Task: estimate the LAK on r2SCAN geometries result for an O atom (bonded to 2 In and 1 Zn; 3.78 Å from the defect) at interstitial H (charge -1; as H on metal; nearest metals Zn at 1.7 Å, In at 1.8 Å, Zn at 2.8 Å, Ga at 3.1 Å and In at 3.2 Å) in amorphous phase of In-Ga-Zn-O with 3:1:1 cation stoichiometry (remark: such values missed their lab check; a learned potential made the glass; usually not the lowest form at this charge).
Answer: quadrupole coupling C_Q of ¹⁷O 4.71 MHz

Task: estimate the r2SCAN result for an O atom (bonded to 3 In; 2.57 Å from the defect) at an O vacancy holding one H (charge -1; as H on metal; the missing O was bonded to 4 In; nearest metals In at 2.0 Å, In at 2.2 Å, In at 2.3 Å, In at 2.4 Å and Zn at 3.3 Å) in a-InZnO (In:Zn = 5:1) (remark: such values missed their lab check; a learned potential made the glass; it may ionize in a larger cell; metals trap two of the electrons, and in HSE06 such forms are almost never as stable as charge +1).
Answer: quadrupole coupling C_Q of ¹⁷O 2.10 MHz and field-gradient asymmetry η 0.44

Task: estimate the LAK on r2SCAN geometries result for an O atom (bonded to 2 Ga and 1 Zn; 3.18 Å from the defect) at an O vacancy with one H 4.4 Å away (charge +1; as H on metal; the missing O was bonded to 2 Ga and 1 Zn; the metals nearest to the vacant site are Ga at 1.8 Å, Ga at 2.0 Å, Zn at 2.7 Å, Zn at 2.9 Å and Zn at 3.2 Å) in InGaZnO4 (amorphous, quench rate = 3 K/ps) (remark: such values missed their lab check; a learned potential made the glass).
Answer: quadrupole coupling C_Q of ¹⁷O 4.30 MHz

Task: estimate the r2SCAN result for an O atom (bonded to 1 In and 2 Ga; 2.96 Å from the defect) at an O vacancy with one H 2.1 Å away (charge -1; as H on metal; the missing O was bonded to 1 In and 2 Ga; the metals nearest to the vacant site are Ga at 1.6 Å, Ga at 1.6 Å, In at 2.3 Å, Ga at 3.5 Å and Ga at 3.8 Å) in amorphous In-Ga-Zn oxide (In:Ga:Zn = 2:3:1) (remark: such values missed their lab check; a learned potential made the glass; metals trap two of the electrons, and in HSE06 such forms are almost never as stable as charge +1; the sign means little, as η is near 1).
Answer: quadrupole coupling C_Q of ¹⁷O 4.39 MHz and field-gradient asymmetry η 0.93

Q: What does LAK on r2SCAN geometries give for an O atom (bonded to 1 In, 1 Ga and 1 Zn; 3.23 Å from the defect) at interstitial H (charge -1; as a hydroxyl; nearest metals In at 2.4 Å, Ga at 2.5 Å, In at 2.8 Å, In at 2.8 Å and In at 3.2 Å) in amorphous In-Ga-Zn oxide (In:Ga:Zn = 2:1:1) (remark: such values missed their lab check; a learned potential made the glass; it may ionize in a larger cell; metals trap two of the electrons, and in HSE06 such forms are almost never as stable as charge +1; includes a lasting rearrangement of the glass)?
A: The quadrupole coupling C_Q of ¹⁷O is -4.96 MHz.

Q: What does r2SCAN with semicore states give for an O atom (bonded to 1 In, 1 Ga and 1 Zn at 1.86 to 2.04 Å) in amorphous In-Ga-Zn oxide (In:Ga:Zn = 3:2:1) (defect-free, quenched sample 5) (remark: such values missed their lab check; a learned potential made the glass)?
A: The quadrupole coupling C_Q of ¹⁷O is 3.93 MHz.

Task: estimate the LAK on r2SCAN geometries result for an O atom (bonded to 2 Ga and 1 Zn; 2.91 Å from the defect) at an O vacancy holding one H (charge -1; as H on metal; the missing O was bonded to 2 Ga and 2 Zn; nearest metals Ga at 1.8 Å, Zn at 2.1 Å, Zn at 2.1 Å, Ga at 2.4 Å and Ga at 3.3 Å) in a-GaZnO (Ga:Zn = 2:1) (remark: such values missed their lab check; a learned potential made the glass; metals trap two of the electrons; includes a lasting rearrangement of the glass).
Answer: quadrupole coupling C_Q of ¹⁷O 5.46 MHz

Task: estimate the HSE06 on r2SCAN geometries result for an O atom (bonded to 3 In; 3.35 Å from the defect) at interstitial H (charge -1; as H on metal; nearest metals In at 1.9 Å, In at 2.0 Å, Zn at 2.5 Å, In at 3.0 Å and In at 3.6 Å) in amorphous phase of In-Ga-Zn-O with 10:1:1 cation stoichiometry (remark: such values missed their lab check; a learned potential made the glass; usually not the lowest form at this charge).
Answer: quadrupole coupling C_Q of ¹⁷O 5.35 MHz

Task: estimate the r2SCAN result for an O atom (bonded to 4 Zn; 2.82 Å from the defect) at an O vacancy with one H 2.9 Å away (charge -1; as H on metal; the missing O was bonded to 4 Zn; the metals nearest to the vacant site are Zn at 1.1 Å, Zn at 1.6 Å, Zn at 2.2 Å, Zn at 3.2 Å and Zn at 3.3 Å) in amorphous In-Ga-Zn oxide (In:Ga:Zn = 1:1:4) (remark: such values missed their lab check; a learned potential made the glass; metals trap two of the electrons, and in HSE06 such forms are almost never as stable as charge +1; includes a lasting rearrangement of the glass; the sign means little, as η is near 1).
Answer: quadrupole coupling C_Q of ¹⁷O 0.83 MHz and field-gradient asymmetry η 0.95

Task: estimate the LAK on r2SCAN geometries result for an O atom (bonded to 3 Ga; 3.80 Å from the defect) at an O vacancy holding one H (charge +1; as H on metal; the missing O was bonded to 3 Ga; nearest metals Ga at 2.0 Å, Ga at 2.1 Å, Ga at 2.2 Å, In at 3.5 Å and In at 3.7 Å) in a-InGaO (In:Ga = 1:5) (remark: such values missed their lab check; a learned potential made the glass).
Answer: quadrupole coupling C_Q of ¹⁷O 5.60 MHz

Task: estimate the r2SCAN result for an O atom (bonded to 2 In and 1 Ga; 3.29 Å from the defect) at an O vacancy (charge +2; the missing O was bonded to 1 In, 2 Ga and 1 Zn; nearest metals In at 2.0 Å, Ga at 2.3 Å, Zn at 2.4 Å, Ga at 2.4 Å and In at 2.7 Å) in amorphous In-Ga-Zn oxide (In:Ga:Zn = 1:3:2) (remark: such values missed their lab check; a learned potential made the glass; includes a lasting rearrangement of the glass).
Answer: quadrupole coupling C_Q of ¹⁷O 3.99 MHz and field-gradient asymmetry η 0.32

Task: estimate the r2SCAN result for an O atom (bonded to 4 In; 3.53 Å from the defect) at an O vacancy (charge +2; the missing O was bonded to 3 In; nearest metals In at 2.0 Å, In at 2.0 Å, In at 2.2 Å, In at 3.4 Å and In at 3.4 Å) in a-InZnO (In:Zn = 2:1) (remark: such values missed their lab check; a learned potential made the glass; the sign means little, as η is near 1).
Answer: quadrupole coupling C_Q of ¹⁷O 1.88 MHz and field-gradient asymmetry η 0.99

Q: What does LAK on r2SCAN geometries give for an O atom (bonded to 2 Ga and 1 Zn; 3.24 Å from the defect) at interstitial H (charge -1; as a hydroxyl; nearest metals Zn at 2.2 Å, Zn at 2.5 Å, Ga at 2.7 Å, Ga at 2.8 Å and Ga at 3.0 Å) in a-GaZnO (Ga:Zn = 1:1) (remark: such values missed their lab check; a learned potential made the glass; metals trap two of the electrons; the sign means little, as η is near 1)?
A: The quadrupole coupling C_Q of ¹⁷O is 3.19 MHz.

Task: estimate the HSE06 on r2SCAN geometries result for an O atom (bonded to 1 In, 1 Ga and 1 Zn; to 2 In, 1 Ga and 1 Zn without the defect; 2.66 Å from the defect) at interstitial H (charge +1; as a hydroxyl; nearest metals Zn at 2.4 Å, Zn at 2.5 Å, Zn at 2.5 Å, In at 2.6 Å and In at 3.0 Å) in amorphous phase of In-Ga-Zn-O with 2:1:2 cation stoichiometry (remark: such values missed their lab check; a learned potential made the glass; includes a lasting rearrangement of the glass).
Answer: quadrupole coupling C_Q of ¹⁷O 4.87 MHz

Q: What does LAK on r2SCAN geometries give for an O atom (bonded to 2 In and 1 Ga at 1.84 to 2.18 Å) in amorphous phase of In-Ga-Zn-O with 1:2:1 cation stoichiometry (sample 8, generated by quenching, no defect introduced) (remark: such values missed their lab check; a learned potential made the glass)?
A: The quadrupole coupling C_Q of ¹⁷O is 4.78 MHz.

Q: What does HSE06 on r2SCAN geometries give for an O atom (bonded to 3 In and 1 Zn; 2.79 Å from the defect) at an O vacancy holding one H (charge +1; as H on metal; the missing O was bonded to 2 In and 2 Zn; nearest metals Zn at 2.0 Å, In at 2.3 Å, In at 2.3 Å, Zn at 3.0 Å and Zn at 3.1 Å) in amorphous In-Ga-Zn oxide (In:Ga:Zn = 2:1:3) (remark: such values missed their lab check; a learned potential made the glass)?
A: The quadrupole coupling C_Q of ¹⁷O is 2.16 MHz.

Task: estimate the r2SCAN result for an O atom (bonded to 3 In and 1 Zn; 3.58 Å from the defect) at interstitial H (charge -1; as a hydroxyl; nearest metals Zn at 2.4 Å, In at 2.4 Å, Zn at 2.4 Å, In at 2.5 Å and Zn at 2.9 Å) in amorphous phase of In-Ga-Zn-O with 5:1:6 cation stoichiometry (remark: such values missed their lab check; a learned potential made the glass; the structure isn't a minimum in HSE06; it may ionize in a larger cell; metals trap two of the electrons, and in HSE06 such forms are almost never as stable as charge +1).
Answer: quadrupole coupling C_Q of ¹⁷O 1.85 MHz and field-gradient asymmetry η 0.55

Task: estimate the LAK on r2SCAN geometries result for an O atom (bonded to 1 In and 2 Ga; 3.14 Å from the defect) at an O vacancy holding one H (charge -1; as H on metal; the missing O was bonded to 1 In and 3 Ga; nearest metals Ga at 1.4 Å, Ga at 2.0 Å, Ga at 2.3 Å, In at 3.1 Å and Ga at 3.3 Å) in a-InGaO (In:Ga = 1:2) (remark: such values missed their lab check; a learned potential made the glass; metals trap two of the electrons, and in HSE06 such forms are almost never as stable as charge +1).
Answer: quadrupole coupling C_Q of ¹⁷O -3.56 MHz

Task: estimate the HSE06 on r2SCAN geometries result for an O atom (of a hydroxyl; neighbours Zn at 2.08 Å (which has 4 O), Zn at 2.21 Å (3 O), Zn at 2.24 Å (5 O); H at 0.969 Å; 0.97 Å from the defect) at interstitial H (charge -1; as a hydroxyl; nearest metals Zn at 2.3 Å, Zn at 2.4 Å, Zn at 2.6 Å, Zn at 2.7 Å and Ga at 3.0 Å) in amorphous Ga-Zn oxide (Ga:Zn = 1:2) (remark: such values missed their lab check; a learned potential made the glass; metals trap two of the electrons, and in HSE06 such forms are almost never as stable as charge +1; includes a lasting rearrangement of the glass).
Answer: quadrupole coupling C_Q of ¹⁷O -6.66 MHz and field-gradient asymmetry η 0.26

Task: estimate the r2SCAN with semicore states result for an O atom (bonded to 4 Zn at 1.92 to 2.02 Å) in a-InZnO (In:Zn = 1:3) (sample 6, generated by quenching, no defect introduced) (remark: such values missed their lab check; a learned potential made the glass; the sign means little, as η is near 1).
Answer: quadrupole coupling C_Q of ¹⁷O -2.70 MHz

Q: What does HSE06 on r2SCAN geometries give for an O atom (bonded to 4 Zn; 2.94 Å from the defect) at interstitial H (charge -1; as H on metal; nearest metals Zn at 1.7 Å, Zn at 1.7 Å, Ga at 2.9 Å, Zn at 3.1 Å and Ga at 3.4 Å) in amorphous In-Ga-Zn oxide (In:Ga:Zn = 1:3:6) (remark: such values missed their lab check; a learned potential made the glass; usually not the lowest form at this charge)?
A: The quadrupole coupling C_Q of ¹⁷O is -2.15 MHz.

Q: What does LAK on r2SCAN geometries give for an O atom (bonded to 1 In, 2 Ga and 1 Zn at 1.89 to 2.27 Å) in amorphous phase of In-Ga-Zn-O with 1:4:1 cation stoichiometry (sample 5, generated by quenching, no defect introduced) (remark: such values missed their lab check; a learned potential made the glass)?
A: The quadrupole coupling C_Q of ¹⁷O is -1.71 MHz.

Task: estimate the LAK on r2SCAN geometries result for an O atom (bonded to 3 In; to 3 In and 1 Zn without the defect; 2.70 Å from the defect) at interstitial H (charge -1; as H on metal; nearest metals Zn at 1.6 Å, In at 2.4 Å, Ga at 2.9 Å, In at 3.0 Å and In at 3.0 Å) in amorphous phase of In-Ga-Zn-O with 4:1:1 cation stoichiometry (remark: such values missed their lab check; a learned potential made the glass; usually not the lowest form at this charge).
Answer: quadrupole coupling C_Q of ¹⁷O 3.35 MHz

Task: estimate the LAK on r2SCAN geometries result for an O atom (bonded to 1 Ga and 2 Zn; 3.26 Å from the defect) at an O vacancy with one H 2.4 Å away (charge -1; as H on metal; the missing O was bonded to 2 Ga and 1 Zn; the metals nearest to the vacant site are Ga at 1.5 Å, Zn at 1.7 Å, Ga at 2.1 Å, Ga at 2.6 Å and Ga at 2.9 Å) in a-GaZnO (Ga:Zn = 5:1) (remark: such values missed their lab check; a learned potential made the glass; metals trap two of the electrons).
Answer: quadrupole coupling C_Q of ¹⁷O 4.66 MHz